DFT results

PET-MAD-S 1.6 (machine-learned potential) run on AlZrZnSn in Pmmm finished: softest optical mode frequency at q = 0 (negative if unstable) = 116.6 cm⁻¹
hybrid DFT (HSE06) run on NbRuCu₄ in F4̄3m finished: softest optical mode frequency at q = 0 (negative if unstable) = 102.5 cm⁻¹